Formula & Space group & Case & Theory & Shear modulus [GPa] & Young's modulus [GPa] \\
\hline
Sc3Pd2Au7 & P4/mmm & no spin & r²SCAN & 14 & 40 \\